Simulation summary

1. IrZn16Ge8Si8As31 [P1]: r2SCANh bandgap calculated with spin–orbit coupling (SOC) 1.31 eV, ρ_calc 5.19 g/cm3, decomposition energy ΔEd (compound minus competing phases) 39 meV per atom
2. Rb3Sc2AlF12 [P-1, no. 2]: NEVPT2 Cr³⁺ ⁴T2 band energy 1.72 eV, ⁴A2→⁴T1(F) transition energy of Cr³⁺ 2.84 eV
3. Nb16Sn5C12 [P-6m2, no. 187]: r2SCAN+rVV10 total magnetic moment per atom 0.0 μ_B/atom
4. GaAlO3 [R32, no. 155]: HSE06 high-frequency dielectric constant 3.42, lowest optical phonon frequency at Γ 198 cm-1, maximum phonon frequency ω_max at Γ (with NAC) 819 cm-1
5. PbCu16Be7Ge7SiSe32 [P-42m, no. 111]: PBEsol total magnetic moment per atom 0.0 μ_B/atom
6. ZnAl2P2S [Pca21, no. 29]: derived from a search for surface states (r2SCAN) semilocal Eg(surface)/Eg(bulk) 99 %
7. TiN (titanium nitride), (100) surface plane: r²SCAN surface energy γ 1.5 J/m²
8. CrSi2-type HfSn2(11-21) surface: RPBE adsorption energy of atomic hydrogen at the GGA-RPBE level -0.40 eV